LDA run on Sn2SiGeO8 in Imm2 (remark: doubtful: it includes the strain energy of another functional's geometry) finished: alloy formation enthalpy from the I41md parent compounds SnGeO4 and SnSiO4 = 2.356 meV/atom